Crystal & Symmetry & Method & Result \\
\hline
Er2S3 & Pnma & r²SCAN shifted to the HSE06 gap & index of refraction for a-polarized light (589 nm) 2.90; refractive index nb at 589 nm 2.88; RI at 589 nm (along c) 3.00 \\
FeRu₂Ir₉ & P4/mmm & r²SCAN & size of the spin moment per iron atom with spin-orbit interaction included 3.25 Bohr magnetons \\
InCSO₃F₃ & P1̄ & r²SCAN+rVV10 & hole mass along an axis tilted 6° from [11̄0] 3.0 m_e; hole mass along an axis tilted 18° from [110] 8.7 m_e; m* of holes at 3° from the normal to (001) 16 m_e \\
Tl₂Ca₂USe₆ & C2/m & r²SCAN+rVV10 & atomic volume 30.5 Å³/atom \\
LuTiO₃Br & C2/m & HSE06 & calculated energy gap 4.17 eV \\
Gd₂Be₂GeSi & P6̄m2 & r²SCAN & ratio of absorption cross-section to particle volume for a small sphere suspended in water at wavelengths of 400 to 700 nm 14 μm²/μm³; ratio of absorption cross-section to particle volume for a small sphere suspended in water at wavelengths of 700 to 1350 nm 3.8 μm²/μm³ \\
CaTaB4 & P6/mmm & r²SCAN & elastic constant C11 529 GPa; elastic constant C12 51.9 GPa; elastic constant C13 67.7 GPa; elastic constant C33 381 GPa; elastic constant C44 172 GPa \\
Pb₂I₃Br & P6₃mc & r²SCAN+rVV10 shifted to the HSE06 gap & direct-transition absorption onset at α = 1 × 10⁴ cm⁻¹ 3.23 eV; calculated absorption onset energy minus bandgap 0.27 eV; direct-transition absorption onset at α = 10 × 10⁴ cm⁻¹ 3.80 eV; optical absorption coefficient for vertical transitions at a wavelength of 589 nm 0.00 per μm; limiting efficiency of a 0.5-micrometre-thick solar cell based on the direct absorption spectrum 3.1 % \\